According to r²SCAN+rVV10, a surface Hf atom (bonded to 6 O and F; 3.5 Å below the surface's top heavy atom; one of 2 alike) of amorphous HfO2 with 6.7 F per nm² (remark: one small patch, and a learned potential made the glass; the surface is metastable, as it has a lower form) has a shortest Hf–O bond of 2.05 Å, a Hf-O bond length (max) of 2.34 Å and a Hf–F bond length of 2.09 Å.